DFT results

With DFT-r2SCAN, we obtain for TiNi6Al6 (No. 71) a Bader volume averaged over Ti sites of 11.6 Å^3, a Bader volume averaged over Ni sites of 17.4 Å^3 and a Bader volume averaged over Al sites of 8.2 Å^3.

Calculations on Ni2IrZn3 (P-3m1) with DFT-r2SCAN yield a Bader volume averaged over Ni sites of 11.9 Å^3, a Bader volume averaged over Ir sites of 18.4 Å^3 and a Bader volume averaged over Zn sites of 10.6 Å^3.

Calculations on LaYCo2Ge2C (Cm) with DFT-r2SCAN yield a Bader volume averaged over La sites of 20.7 Å^3, a Bader volume averaged over Y sites of 15.6 Å^3, a Bader volume averaged over Co sites of 13.7 Å^3, a Bader volume averaged over Ge sites of 21.9 Å^3 and a Bader volume averaged over C sites of 13.2 Å^3.

With r2SCAN+rVV10, we obtain for C15H15N5O2 (No. 2) a Bader volume averaged over C sites of 9.9 Å^3, a Bader volume averaged over H sites of 4.8 Å^3, a Bader volume averaged over O sites of 19.4 Å^3 and a Bader volume averaged over N sites of 14.8 Å^3.

With r2SCAN+rVV10, we obtain for K2PtTe2 (Immm) a Bader volume averaged over K sites of 22.4 Å^3, a Bader volume averaged over Pt sites of 29.0 Å^3 and a Bader volume averaged over Te sites of 42.5 Å^3.

Calculations on La12MgIn3 (No. 123) with DFT-r2SCAN yield a Bader volume averaged over La sites of 31.3 Å^3, a Bader volume averaged over Mg sites of 30.5 Å^3 and a Bader volume averaged over In sites of 40.9 Å^3.

Calculations on K2TlRhBr6 (R-3) with r2SCAN+rVV10 yield a Bader volume averaged over K sites of 23.7 Å^3, a Bader volume averaged over Tl sites of 30.3 Å^3, a Bader volume averaged over Rh sites of 14.7 Å^3 and a Bader volume averaged over Br sites of 37.7 Å^3.

With DFT-r2SCAN, we obtain for Ti4Zn3Ga (Pmmm) a Bader volume averaged over Ti sites of 12.1 Å^3, a Bader volume averaged over Zn sites of 18.3 Å^3 and a Bader volume averaged over Ga sites of 20.2 Å^3.